Simulation summary

compound & symmetry & case & theory & remark & A$_{iso}$(²⁹Si) [MHz] & A$_{dip}$(²⁹Si) (A∥ = A$_{iso}$ + 2A_dip) [MHz] \\
\hline
diamond cubic Si & Fd-3m & interstitial Fe next to interstitial H, charge +1, spin 1, about Cs symmetry, nucleus: Si with 4 Si at 2.35 to 2.38 Å and 1 Fe at 2.83 Å, 2.83 Å from the atom with the most spin, mean of 2 alike & HSE06 & the isotropic part lacks core polarization & -8.57 & -0.73 \\